DFT results

We ran RPBE//rev-vdW-DF2 on the reaction Ru(CH3)F4* + H* → RuF4* + CH4* on Ru(0001) and found that its activation barrier from the separately adsorbed reactants is 1.29 eV.
We ran r²SCAN+rVV10//rev-vdW-DF2 on MoO₂Br₂* + B* → MoO₂Br* + BBr* on Mo(321) (remark: the same calculation in rev-vdW-DF2 missed its lab check; the saddle has no imaginary mode on a rigid slab; close to its periodic image, so may depend on the cell's size; the barrier may be too low, as DFT didn't follow the whole path) and found that its activation barrier from the separately adsorbed reactants is 1.61 eV.
When NH₃* + F* → NH₂* + HF* on Ir(211) is calculated with r²SCAN+rVV10//rev-vdW-DF2 (remark: the same calculation in rev-vdW-DF2 missed its lab check; a lower minimum lies just before the saddle), the activation barrier from the separately adsorbed reactants is 0.91 eV.